Simulation summary

Within r²SCAN+U, cubic CaCu4O24Re3Sr8 (space group No. 221) is found to have a net moment of 0.03 μB/atom. triclinic C26H36N4O8Zn (space group No. 2) was studied in r²SCAN+rVV10 shifted to the HSE06 gap, where its refractive index at long wavelengths equals 1.69, its electronic permittivity equals 2.87, its refractive index at 589 nm equals 1.72, its birefringence at long wavelengths equals 0.195, its birefringence at 589 nm equals 0.218 and its Abbe number equals 30. tetragonal Al2CoCu2PdTi2 (space group No. 115) was studied in DFT (r2SCAN), where its plasma frequency equals 2.18 eV, its rms Fermi velocity equals 2.37 ×10⁵ m/s, its resistivity times mean free path equals 28.3 ×10⁻¹⁶ Ω m², its lowest plasma frequency equals 2.10 eV, its highest plasma frequency equals 2.34 eV and its resistivity times mean free path along best axis equals 25.1 ×10⁻¹⁶ Ω m². triclinic Ag2BaGeS3Te (space group No. 1) was studied in r²SCAN+rVV10, where its quadrupole coupling size (Ge) equals 9.68 MHz, its highest NQR line (Ge) equals 1.50 MHz, its field gradient Vzz (Te) equals 42.2 ×10²¹ V/m² and its field gradient's asymmetry (Te) equals 0.75. Within hybrid DFT (HSE06), NaLiS (space group Pnma) is found to have a computed band gap of 4.35 eV. Within DFT (r2SCAN), rhombohedral barium dysprosium rhodium oxide (Ba3DyRhO6) (space group No. 167) is found to have a mean electron mass of 2.90 m_e. orthorhombic intermetallic YHfCu6 (space group No. 25) was studied in DFT (r2SCAN), where its width of hyperbolic range equals 0.00 eV and its mean interband ε2 from 800 to 2500 nm equals 37. RbGdHgS3 (space group Cmcm) was studied in r²SCAN+rVV10, where its electron density of states mass equals 0.37 m_e, its effective density of conduction states at 300 K equals 5.6e+18 per cm³, its distance to the next conduction band of its spin equals 0.54 eV, its hole mass equals 1.6 m_e, its hole density of states mass equals 2.6 m_e and its effective density of valence states at 300 K equals 1.1e+20 per cm³. Within r²SCAN+rVV10, monoclinic sodium chromium vanadium telluride (Na3CrV2Te6) (space group No. 12) is found to have a quadrupole coupling size (V) of 2.93 MHz and a highest NQR line (V) of 0.618 MHz. orthorhombic LTON (space group No. 24) was studied in DFT (r2SCAN), where its electrons per atom (filled shells, La 5d) equals 1.2, its band centre from the valence band top (filled shells, La 5d) equals -3.26 eV, its electrons per atom (filled shells, La 4f) equals 0.2, its band centre from the valence band top (filled shells, La 4f) equals -2.18 eV, its electrons per atom (filled shells, Ti 3d) equals 2.0 and its band centre from the valence band top (filled shells, Ti 3d) equals -3.39 eV. Within DFT (r2SCAN), orthorhombic intermetallic Y4Ga3Sn (space group No. 25) is found to have a log moment slope with log volume of 0.05 and a hydrostatic bulk modulus of 71.8 GPa. orthorhombic SiTe3 (space group No. 62) was studied in r²SCAN+rVV10, where its computed band gap equals 0.00 eV. rhombohedral sodium iron chloride (Na2Fe3Cl8) (space group No. 148) was studied in r²SCAN+U, where its electrons per atom (filled shells, Fe 3d) equals 6.2, its band centre from the valence band top (filled shells, Fe 3d) equals -3.38 eV, its electrons per atom (filled shells, Cl 3p) equals 5.7 and its band centre from the valence band top (filled shells, Cl 3p) equals -2.52 eV. Within r²SCAN shifted to the HSE06 gap, orthorhombic cesium orthomolybdate is found to have an onset of direct absorption at 1 per μm of 6.19 eV, a computed onset above band gap of 0.00 eV, an onset of direct absorption at 10 per μm of 6.23 eV, a direct absorption at 589 nm of 0.00 per μm and an efficiency of an ideal solar cell 0.5 μm thick by direct absorption of 0.0 %. Within DFT (r2SCAN), tetragonal intermetallic HfIrAuZn (space group No. 119) is found to have an absorption of a small sphere in water (400 to 700 nm) of 12 μm²/μm³ and an absorption of a small sphere in water (700 to 1350 nm) of 3.7 μm²/μm³. monoclinic rubidium silver titanium telluride (RbAgTiTe3) (space group No. 11) was studied in r²SCAN+rVV10, where its energy above hull equals 23 meV/atom, its cohesive energy equals 3.54 eV/atom, its density equals 5.72 g/cm³ and its formation energy with spin-orbit coupling equals -0.796 eV/atom. monoclinic titanium nitride (Ti6N5) (space group No. 12) was studied in DFT (r2SCAN), where its reflectance (450 nm) equals 62 %, its reflectance (550 nm) equals 68 %, its reflectance (633 nm) equals 71 % and its reflectance (650 nm) equals 71 %. tetragonal calcium aluminum selenide (CaAl2Se4) (space group No. 125) was studied in r²SCAN+rVV10, where its field gradient Vzz (Ca) equals 1.00 ×10²¹ V/m², its field gradient's asymmetry (Ca) equals 0.00, its quadrupole coupling size (Ca) equals 0.991 MHz, its highest NQR line (Ca) equals 0.212 MHz, its field gradient Vzz (Se) equals -11.6 ×10²¹ V/m² and its field gradient's asymmetry (Se) equals 0.57. Within r²SCAN+U shifted to the HSE06 gap, ZnNiCoF6 (space group P-31c) is found to have an onset of direct absorption at 1 per μm of 5.97 eV, a computed onset above band gap of 1.05 eV, an onset of direct absorption at 10 per μm of 6.17 eV, a direct absorption at 589 nm of 0.00 per μm and an efficiency of an ideal solar cell 0.5 μm thick by direct absorption of 0.0 %. Within DFT (r2SCAN), orthorhombic dicesium trisulfide (space group No. 36) is found to have a r2SCAN gap without the coupling of 1.66 eV. tetragonal intermetallic ScWRh6 (space group No. 123) was studied in DFT (r2SCAN), where its elastic constant (C11) equals 455 GPa, its elastic constant (C12) equals 102 GPa, its elastic constant (C13) equals 184 GPa, its elastic constant (C33) equals 411 GPa, its elastic constant (C44) equals 188 GPa and its elastic constant (C66) equals 103 GPa. orthorhombic silver zinc silicide (Ag14ZnSi) (space group No. 38) was studied in DFT (r2SCAN), where its resistivity times mean free path along worst axis equals 14.9 ×10⁻¹⁶ Ω m². Within r²SCAN+U, ZnMn3(P2O7)2 (space group P21/c) is found to have an electron mass (along b) of 0.52 m_e, an electron mass (at 11° from a) of 0.54 m_e and an electron mass (at 11° from the normal to the ab plane) of 0.60 m_e. Within DFT (r2SCAN), monoclinic yttrium aluminum germanide (Y4AlGe4) (space group No. 12) is found to have a nearest neighbours (Ge–Ge) of 2.64 Å, a nearest neighbours (Al–Ge) of 2.69 Å and a nearest neighbours (Y–Ge) of 2.92 Å.